{"compound": "Cu₂Mg₅F₁₂", "space_group": "C2/m, #12", "method": "r²SCAN+rVV10", "net magnetic moment [μB/atom]": 0.00}
{"compound": "Cd3Te2Cl2", "space_group": "I213", "method": "r²SCAN+D4", "density [g/cm³]": 5.43, "energy above competing phases [meV/atom]": 79}
{"compound": "H₂SiO", "space_group": "I4₁, #80", "method": "r²SCAN+D4", "formation energy [eV/atom]": -1.08}
{"compound": "CsCu₂NbSe₄", "space_group": "Ama2, #40", "method": "HSE", "theoretical band gap [eV]": 2.38}
{"compound": "U2CoOs", "space_group": "C2", "method": "r²SCAN", "bulk modulus [GPa]": 178}
{"compound": "europium dichloride (EuCl₂)", "space_group": "P6̄2m, #189", "method": "r²SCAN+U, with Eu²⁺ and U = 5 eV", "position of the lowest empty 4f level by r2SCAN+U [eV]": 12.1, "position of the highest filled 4f level by r2SCAN+U [eV]": 1.9}
{"compound": "α-cesium lead triiodide", "method": "GGA-PBE", "density [g/cm³]": 4.58, "energy above competing phases [meV/atom]": 34, "cohesive energy [eV/atom]": 2.54}
{"compound": "zinc-blende lithium iodide", "space_group": "F4̄3m, #216", "method": "r²SCAN+rVV10", "shear modulus [GPa]": 5, "Young's modulus [GPa]": 15, "experiment": "LiI (NaCl structure, Fm-3m): shear modulus = 10.89 GPa (polycrystal, 298 K, Voigt-Reuss-Hill average of single-crystal constants, from single-crystal elastic constants), Young's modulus = 27.45 GPa (polycrystal, 298 K, Voigt-Reuss-Hill average of single-crystal constants, from single-crystal elastic constants)"}